| crystal | symmetry | system | measured | functional | result |
|---|---|---|---|---|---|
| CaAl2Si2 | P-3m1, No. 164 | at the lattice parameters of SrAl2Si2 | - | DFT (PBEsol) | mean density of states in a window of roughly ±0.2 eV centred on E_F 0.127 states/eV per atom |
| rock-salt SrO | - | - | electron mass 0.77 m_e (polaron, Hall mobility) | GLLB-SC | electron effective mass m* 0.58 mₑ |
| AlBAs2 | P-4m2 | +2% biaxial strain in the (001) plane | - | GW (G₀W₀@PBE) | calculated bandgap 1.23 eV |
| YGaN2 | P3m1, No. 156 | at the lattice parameters of InGaN2 | - | DFT (PBEsol) | avg. NN distance r_NN 1.972 angstrom; ⟨d_NN⟩ (Y site, 4-fold coordination) 2.145 angstrom |